DFT results

crystal; space group; theory; average formation energy E_f for a vacancy set [eV]
monoclinic Zn3CdSr2; #8; DFT (r2SCAN); 0.92
L12 Pt3Fe; -; DFT (r2SCAN); 1.23
hexagonal Mg6Ba2Ge3; #189; DFT (r2SCAN); 1.37
orthorhombic Al2Cu3Ba; #65; DFT (r2SCAN); 0.87
cubic Rh7Ti; #225; DFT (r2SCAN); 2.06
MnFeGa; P63/mmc; DFT (r2SCAN); 0.94
tetragonal In5CuCa; #123; DFT (r2SCAN); 0.52